## the reaction CH3CH2I* → C2H5* + I* on Ru(0001) precovered with 1.3 cod per nm², 1.59 nm² cell, cod: 1,5-cyclooctadiene
harmonic transition-state theory on rev-vdW-DF2 results
remark: this method missed its lab check on clean surfaces' barriers; any barrier to entering the layer is left out; further bonds break past the saddle
common logarithm of the reaction probability per surface collision from the gas phase at 300 °C, layer blocking not included: 0.0

## reaction Ir(EtCp)(chd)* → Ir(EtCp)* + chd* on Ir(211) precovered with 7.7 NH per nm², 1.82 nm² cell, chd: 1,3-cyclohexadiene
harmonic transition-state theory on rev-vdW-DF2 results
remark: this method missed its lab check on clean surfaces' barriers; the barrier may be too high, as the path starts above the reactants' lowest state; may be too fast, as any rise to the separated fragments isn't counted
common logarithm of the reaction probability per surface collision from the gas phase at 300 °C, layer blocking not included: -0.5

## elementary step Si2Cl6* → SiCl2SiCl3* + Cl* on the Ni/Si-terminated NiSi(111) surface precovered by 1.9 Me-amd nm⁻², 1.54 nm² cell, Me-amd: N,N'-dimethylacetamidinate
harmonic transition-state theory on RPBE//rev-vdW-DF2 results
remark: the search may have missed a lower arrangement of the layer; may be too fast, as any rise to the separated fragments isn't counted
common logarithm of the reaction probability per surface collision from the gas phase at 300 °C, layer blocking not included: -17.7

## N2H4(ads) → NH2NH(ads) + H(ads) on Mo(321) at a C6H6 precoverage of 1.2 nm⁻², 1.67 nm² cell
harmonic transition-state theory on r²SCAN+rVV10//rev-vdW-DF2 results
remark: the same calculation in rev-vdW-DF2 missed its lab check on clean surfaces' barriers; any barrier to entering the layer is left out
common logarithm of the reaction probability per surface collision from the gas phase at 300 °C, layer blocking not included: 0.0

## reaction Sc(acac)3* → Sc(CH3C(O)CHC(CH2)O)(acac)2* + H* on Al/Sc-terminated Al3Sc(111) precovered with 6.9 H per nm², 2.03 nm² cell, acac: acetylacetonate
harmonic transition-state theory on r²SCAN+rVV10//rev-vdW-DF2 results
remark: the same calculation in rev-vdW-DF2 missed its lab check on clean surfaces' barriers; the search may have missed a lower arrangement of the layer; any barrier to entering the layer is left out; may be too fast, as any rise to the separated fragments isn't counted
common logarithm of the reaction probability per surface collision from the gas phase at 300 °C, layer blocking not included: 0.0

## reaction Rh(hfac)(CO)2* → Rh(CO)2* + hfac* on Rh(111) precovered with 10.2 Si per nm², 1.57 nm² cell, hfac: hexafluoroacetylacetonate
harmonic transition-state theory on optB88-vdW//rev-vdW-DF2 results
remark: the same calculation in rev-vdW-DF2 missed its lab check on clean surfaces' barriers; may be too fast, as any rise to the separated fragments isn't counted
log10 of the reactive sticking probability at 300 °C: 0.0

## ligand elimination from Al(CH3CH(CH2)CH3)3* to Al(CH3CH(CH2)CH3)2* + CH3CH(CH2)CH3* on the CH2CHCH2-covered (1.8 per nm²) Al/Ni-terminated (110) face of NiAl, 1.64 nm² cell
harmonic transition-state theory on rev-vdW-DF2 results
remark: this method missed its lab check on clean surfaces' barriers; the barrier may be too high, as the path starts above the reactants' lowest state; the saddle has no imaginary mode on a rigid slab; the layer rearranges into a higher form than its reference, and a lower one may exist; any barrier to entering the layer is left out; may be too fast, as any rise to the separated fragments isn't counted
common logarithm of the reaction probability per surface collision from the gas phase at 300 °C, layer blocking not included: -0.2

## reaction Ti(N(CH3)2)2Cl2* → Ti(N(CH3)2)2Cl* + Cl* on Al-terminated γ-TiAl(110) precovered with 7.3 CH3 per nm², 1.37 nm² cell
harmonic transition-state theory on r²SCAN+rVV10//rev-vdW-DF2 results
remark: the same calculation in rev-vdW-DF2 missed its lab check on clean surfaces' barriers; the barrier may be far too high, as the path may not begin at the reactant's lowest pose; the surface itself rearranges; counts from the reactant's rearranged layer; any barrier to entering the layer is left out; the slab's lower magnetic state isn't used; may be too fast, as any rise to the separated fragments isn't counted
common logarithm of the reaction probability per surface collision from the gas phase at 300 °C, layer blocking not included: -6.8